Calculations on Al<sub>6</sub>As<sub>8</sub>BGa (space group P3m1) with HSE06 (remark: doubtful: it includes the strain energy of another functional's geometry) yield an energy of mixing from Al3GaAs4 and Al3BAs4 in the P3m1 structure of 9.899 meV/atom.